Calculated properties

transition-state theory on r2SCAN+rVV10 (no better than guessing on published processes) gives the initial uptake of tricarbonyl(2,3-dimethylbutadiene)ruthenium with no inhibitor on Si(100)-(2×1), with one NH2 and one H on each dimer, and every NH2 on the same side of the row versus methylated amorphous SiO2 (a model of SiOCH), with 2.8 Si-CH3 and 1.4 OH per nm² (precursor partial pressure 10 Pa) (remark: this method missed its lab check on sticking probabilities; first steps on ideal surfaces, not a film's selectivity; one patch of a glass that a learned potential made; the limits are for a further step that takes 1 s or no time; the slab may have a lower form; this approach missed its lab check on selectivity; uptake on SiOCH may be too low) a lower limit of log10 of the uptake rate on nitrided Si over that on SiOCH (250 °C) of -3.5, a lower limit of log10 of the uptake rate on nitrided Si over that on SiOCH (350 °C) of -2.7, a upper limit of log10 of the uptake rate on nitrided Si over that on SiOCH (250 °C) of -1.9 and a upper limit of log10 of the uptake rate on nitrided Si over that on SiOCH (350 °C) of 0.0.